DFT results

Within r2SCAN meta-GGA, diffusion of interstitial Be in MoP [No. 187] is found to have a Bader charge of Be (at the transition state) of 1.51 e, a magnetic moment of Be (at the transition state) of 0 μB, a relaxation volume (at the transition state) of 8.8 Å³, a shortest Be-Mo distance (at the transition state) of 2.14 Å and a shortest Be-P distance (at the transition state) of 2.41 Å.